compound  system  functional  remark  segregation energy (from the like site 4.3 Å deep, negative if this site is favored) [eV]
Zr in place of one Co atom 0.9 Å below the Co/Si-terminated CoSi(100) surface  Zr relaxes off the site  RPBE on rescaled rev-vdW-DF2 geometries  the same calculation in rev-vdW-DF2 missed its lab check on pure metals; run without spin, though it may be magnetic; a host atom moved far off its site  -2.85